First-principles data

a freestanding HfO₂ membrane with (1̄11) faces and 6 cation layers, derived from the monoclinic P21/c polymorph ((2×1) surface supercell, unpassivated, 2 Y_Hf + 1 V_O per 87 Å², dopants in the central layers) was studied in PBEsol on r²SCAN+rVV10 geometries (remark: not checked against measurements), where its doping reaction energy (reactant: bixbyite Y₂O₃, by-product: monoclinic HfO₂) equals 0.765 eV per Y and its doping-induced change in vacuum-level offset (absolute value) equals 0.19 eV.
Within PBEsol on r²SCAN+rVV10 geometries, a free-standing (001) film of 6 cation layers cut from polar orthorhombic (Pca21) ZrO2 (polar axis c, 1×2 cell, with 2 × (OH⁻ added on the positive face and H⁺ added on the negative face), doped with 1 Y for Zr and 1 interstitial H per 53 Å² cell, dopants in the outermost cation layer at the polarization's positive face) (remark: not checked against measurements; includes a lasting rearrangement of the host) is found to have an Y solution energy with bixbyite Y₂O₃ and H₂O as sources and monoclinic ZrO₂ as sink of -1.031 eV per Y.
Within PBEsol on r²SCAN+rVV10 geometries, a free-standing (10-10) film of 6 cation layers cut from wurtzite (P63mc) AlN (3×2 cell, bare, doped with 1 Y for Al per 92 Å² cell, dopants in the middle layers) (remark: not checked against measurements) is found to have a solution energy (taking up rock-salt YN and giving off wurtzite AlN) of 1.982 eV per Y and a doping-induced change in vacuum-level offset (absolute value) of 0.07 eV.